r2SCAN+rVV10 predicts that one HCl molecule in amorphous phase of TiSi₂O₆ (at one cell's bottleneck, in a ring of 1 Ti, 7 Si and 8 O atoms, centred 1.75 Å from the nearest atom of the undisturbed glass, closest contact H to O 1.73 Å, at the transition state) (remark: a learned potential made the glass; for the intact gas, which may also react with the glass) has a sum of the net Bader charges of the molecule's atoms of -0.01 e, a bond distance within the molecule of 1.298 Å, a maximum atomic displacement of the glass of 1.12 Å and a host strain energy of 0.75 eV.